Within r2SCAN, Mg3PdGa3 (C2/m) is found to have a mean Bader charge (Mg) of 1.55 e, a mean Bader charge (Pd) of -1.68 e and a mean Bader charge (Ga) of -0.99 e. triclinic C22H36N6NiO2S4 (P-1, No. 2) was studied in r2SCAN+rVV10, where its mean Bader charge (N) equals -1.32 e, its mean Bader charge (H) equals 0.07 e, its mean Bader charge (Ni) equals 0.54 e, its mean Bader charge (C) equals 0.36 e, its mean Bader charge (O) equals -1.25 e and its mean Bader charge (S) equals -0.10 e. tetragonal Sr4As2O (I4/mmm, No. 139) was studied in r2SCAN+rVV10, where its mean Bader charge (Sr) equals 1.42 e, its mean Bader charge (As) equals -2.08 e and its mean Bader charge (O) equals -1.53 e. Within r2SCAN+rVV10, Rb3OsCl8 (P63mc) is found to have a mean Bader charge (Rb) of 0.87 e, a mean Bader charge (Os) of 1.71 e and a mean Bader charge (Cl) of -0.54 e. monoclinic Rb2KNaI4 (rubidium potassium sodium iodide) (P2/m, No. 10) was studied in r2SCAN+rVV10, where its mean Bader charge (Rb) equals 0.82 e, its mean Bader charge (K) equals 0.82 e, its mean Bader charge (Na) equals 0.88 e and its mean Bader charge (I) equals -0.83 e. monoclinic Ni2S (nickel sulfide) (C2/c, No. 15) was studied in r2SCAN, where its mean Bader charge (Ni) equals 0.35 e and its mean Bader charge (S) equals -0.69 e. monoclinic Cu2FeO2(BO3) (P21/c, No. 14) was studied in r2SCAN+U, where its mean Bader charge (Cu) equals 1.23 e, its mean Bader charge (Fe) equals 1.95 e, its mean Bader charge (B) equals 2.41 e and its mean Bader charge (O) equals -1.37 e. tetragonal Zr-Rh-Ga compound Zr2RhGa2 (P4/mbm, No. 127) was studied in r2SCAN, where its mean Bader charge (Zr) equals 1.47 e, its mean Bader charge (Rh) equals -1.22 e and its mean Bader charge (Ga) equals -0.86 e. Ti6N (P-31m) was studied in r2SCAN, where its mean Bader charge (Ti) equals 0.33 e and its mean Bader charge (N) equals -1.95 e. Within r2SCAN, Ag2PbBiF8 (P-1) is found to have a mean Bader charge (Ag) of 1.06 e, a mean Bader charge (Pb) of 1.64 e, a mean Bader charge (Bi) of 2.27 e and a mean Bader charge (F) of -0.75 e. rhombohedral MoB3 (molybdenum boride) (R-3m, No. 166) was studied in r2SCAN, where its mean Bader charge (Mo) equals 1.20 e and its mean Bader charge (B) equals -0.40 e. Within r2SCAN+rVV10, C16H13N3O5S (P-1) is found to have a mean Bader charge (C) of 0.14 e, a mean Bader charge (H) of 0.15 e, a mean Bader charge (O) of -1.05 e, a mean Bader charge (N) of -0.76 e and a mean Bader charge (S) of 3.45 e. triclinic RbHg2TcBr8 (rubidium mercury technetium bromide) (P-1, No. 2) was studied in r2SCAN+rVV10, where its mean Bader charge (Rb) equals 0.87 e, its mean Bader charge (Hg) equals 0.70 e, its mean Bader charge (Tc) equals 1.24 e and its mean Bader charge (Br) equals -0.44 e. Within r2SCAN+U, LaFeO4 (I41/amd) is found to have a mean Bader charge (La) of 2.26 e, a mean Bader charge (Fe) of 1.89 e and a mean Bader charge (O) of -1.04 e. tetragonal Ta-Ga-Al compound TaGa2Al (I-4m2, No. 119) was studied in r2SCAN, where its mean Bader charge (Ta) equals 0.26 e, its mean Bader charge (Ga) equals -0.63 e and its mean Bader charge (Al) equals 0.99 e. Within r2SCAN+rVV10, Ba2AgZn3Bi4 (P-4m2) is found to have a mean Bader charge (Ba) of 1.31 e, a mean Bader charge (Ag) of -0.27 e, a mean Bader charge (Zn) of 0.05 e and a mean Bader charge (Bi) of -0.63 e. orthorhombic Sr-Cu-Ga compound SrCu3Ga2 (Cmcm, No. 63) was studied in r2SCAN, where its mean Bader charge (Sr) equals 1.37 e, its mean Bader charge (Cu) equals -0.40 e and its mean Bader charge (Ga) equals -0.08 e. Within r2SCAN, rhombohedral Ag3BiS3 (silver bismuth sulfide) (R-3, No. 148) is found to have a mean Bader charge (Ag) of 0.41 e, a mean Bader charge (Bi) of 1.39 e and a mean Bader charge (S) of -0.87 e. cubic ordered Ta0.5Nb0.5Cr2 (F-43m, No. 216) was studied in r2SCAN, where its mean Bader charge (Ta) equals 0.68 e, its mean Bader charge (Nb) equals 0.83 e and its mean Bader charge (Cr) equals -0.38 e. ZrTi (Amm2) was studied in r2SCAN, where its mean Bader charge (Zr) equals -0.05 e and its mean Bader charge (Ti) equals 0.05 e. triclinic C30H30Dy2N2O16 (P-1, No. 2) was studied in r2SCAN+rVV10, where its mean Bader charge (N) equals -1.31 e, its mean Bader charge (H) equals 0.15 e, its mean Bader charge (Dy) equals 2.30 e, its mean Bader charge (C) equals 0.46 e and its mean Bader charge (O) equals -1.27 e. Within r2SCAN, hexagonal Nb-Sn compound NbSn2 (P6222, No. 180) is found to have a mean Bader charge (Nb) of 0.71 e and a mean Bader charge (Sn) of -0.35 e. tetragonal CoPt5As (cobalt platinum arsenide) (P4/mmm, No. 123) was studied in r2SCAN, where its mean Bader charge (Co) equals 0.85 e, its mean Bader charge (Pt) equals -0.26 e and its mean Bader charge (As) equals 0.43 e. Within r2SCAN+U+rVV10, monoclinic CsAgCo2Cl6 (cesium silver cobalt chloride) (C2/c, No. 15) is found to have a mean Bader charge (Cs) of 0.87 e, a mean Bader charge (Ag) of 0.64 e, a mean Bader charge (Co) of 1.23 e and a mean Bader charge (Cl) of -0.66 e.